DFT results

r²SCAN run on Pd4Zr3Ge4 [Immm, No. 71] finished: abs. cross section per particle volume (small sphere in water, 400–700 nm) = 12 μm²/μm³, abs. cross section per particle volume (small sphere in water, 700–1350 nm) = 4.6 μm²/μm³
r²SCAN run on PdCoCa2N [P4/mmm, No. 123] finished: abs. cross section per particle volume (small sphere in water, 400–700 nm) = 20 μm²/μm³, abs. cross section per particle volume (small sphere in water, 700–1350 nm) = 7.2 μm²/μm³
r²SCAN run on Al2AgSc2 [P4/mbm, No. 127] finished: abs. cross section per particle volume (small sphere in water, 400–700 nm) = 20 μm²/μm³, abs. cross section per particle volume (small sphere in water, 700–1350 nm) = 7.7 μm²/μm³
r²SCAN run on Al9Ni2La [P6/mmm, No. 191] finished: abs. cross section per particle volume (small sphere in water, 400–700 nm) = 12 μm²/μm³, abs. cross section per particle volume (small sphere in water, 700–1350 nm) = 3.9 μm²/μm³
r²SCAN run on In2PdCo [P4/mmm, No. 123] finished: abs. cross section per particle volume (small sphere in water, 400–700 nm) = 16 μm²/μm³, abs. cross section per particle volume (small sphere in water, 700–1350 nm) = 9.5 μm²/μm³
r²SCAN run on Dy5Si3B [P6_3/mcm, No. 193] finished: abs. cross section per particle volume (small sphere in water, 400–700 nm) = 17 μm²/μm³, abs. cross section per particle volume (small sphere in water, 700–1350 nm) = 7.0 μm²/μm³
r²SCAN run on Al7Ag [Fmmm, No. 69] finished: abs. cross section per particle volume (small sphere in water, 400–700 nm) = 4.6 μm²/μm³, abs. cross section per particle volume (small sphere in water, 700–1350 nm) = 1.2 μm²/μm³
r²SCAN run on TaGa [Cmcm] finished: abs. cross section per particle volume (small sphere in water, 400–700 nm) = 13 μm²/μm³, abs. cross section per particle volume (small sphere in water, 700–1350 nm) = 5.0 μm²/μm³
r²SCAN+rVV10 run on Ag3AsSe4 [I-42m] finished: abs. cross section per particle volume (small sphere in water, 400–700 nm) = 7.6 μm²/μm³, abs. cross section per particle volume (small sphere in water, 700–1350 nm) = 6.9 μm²/μm³
r²SCAN run on Y2IrGe2 [C2/m] finished: abs. cross section per particle volume (small sphere in water, 400–700 nm) = 13 μm²/μm³, abs. cross section per particle volume (small sphere in water, 700–1350 nm) = 6.7 μm²/μm³
r²SCAN run on SnAu3Pd4 [I4/mmm, No. 139] finished: abs. cross section per particle volume (small sphere in water, 400–700 nm) = 21 μm²/μm³, abs. cross section per particle volume (small sphere in water, 700–1350 nm) = 4.9 μm²/μm³
r²SCAN run on Ni2Th3B2C3 [I4/mmm, No. 139] finished: abs. cross section per particle volume (small sphere in water, 400–700 nm) = 16 μm²/μm³, abs. cross section per particle volume (small sphere in water, 700–1350 nm) = 9.2 μm²/μm³
r²SCAN+rVV10 run on SnIn4BiS8 [R3m, No. 160] finished: abs. cross section per particle volume (small sphere in water, 400–700 nm) = 5.2 μm²/μm³, abs. cross section per particle volume (small sphere in water, 700–1350 nm) = 2.4 μm²/μm³
r²SCAN run on AuRhHf4 [P4/mmm, No. 123] finished: abs. cross section per particle volume (small sphere in water, 400–700 nm) = 13 μm²/μm³, abs. cross section per particle volume (small sphere in water, 700–1350 nm) = 5.5 μm²/μm³
r²SCAN run on AlPt4Si [P4/mmm, No. 123] finished: abs. cross section per particle volume (small sphere in water, 400–700 nm) = 17 μm²/μm³, abs. cross section per particle volume (small sphere in water, 700–1350 nm) = 4.3 μm²/μm³
r²SCAN run on GaZnMg6 [Amm2, No. 38] finished: abs. cross section per particle volume (small sphere in water, 400–700 nm) = 5.0 μm²/μm³, abs. cross section per particle volume (small sphere in water, 700–1350 nm) = 1.5 μm²/μm³
r²SCAN run on WTi3C4 [R-3m, No. 166] finished: abs. cross section per particle volume (small sphere in water, 400–700 nm) = 10 μm²/μm³, abs. cross section per particle volume (small sphere in water, 700–1350 nm) = 7.9 μm²/μm³
r²SCAN+rVV10 run on SrAt3 [P2_1/m, No. 11] finished: abs. cross section per particle volume (small sphere in water, 400–700 nm) = 26 μm²/μm³, abs. cross section per particle volume (small sphere in water, 700–1350 nm) = 0.83 μm²/μm³
r²SCAN run on Al3PtSr3Ge2 [P-62m, No. 189] finished: abs. cross section per particle volume (small sphere in water, 400–700 nm) = 16 μm²/μm³, abs. cross section per particle volume (small sphere in water, 700–1350 nm) = 4.0 μm²/μm³
r²SCAN run on Fe4HfP12 [Im-3, No. 204] finished: abs. cross section per particle volume (small sphere in water, 400–700 nm) = 6.3 μm²/μm³, abs. cross section per particle volume (small sphere in water, 700–1350 nm) = 2.7 μm²/μm³
r²SCAN run on LaNi4Ga8 [I4/mmm] finished: abs. cross section per particle volume (small sphere in water, 400–700 nm) = 13 μm²/μm³, abs. cross section per particle volume (small sphere in water, 700–1350 nm) = 5.1 μm²/μm³
r²SCAN run on Pd6HoNaO8 [Pm-3, No. 200] finished: abs. cross section per particle volume (small sphere in water, 400–700 nm) = 17 μm²/μm³, abs. cross section per particle volume (small sphere in water, 700–1350 nm) = 4.9 μm²/μm³
r²SCAN run on GaCu2YGe [P4/nmm, No. 129] finished: abs. cross section per particle volume (small sphere in water, 400–700 nm) = 19 μm²/μm³, abs. cross section per particle volume (small sphere in water, 700–1350 nm) = 7.4 μm²/μm³
r²SCAN run on Sc4GeSiN2 [P-6m2] finished: abs. cross section per particle volume (small sphere in water, 400–700 nm) = 17 μm²/μm³, abs. cross section per particle volume (small sphere in water, 700–1350 nm) = 5.6 μm²/μm³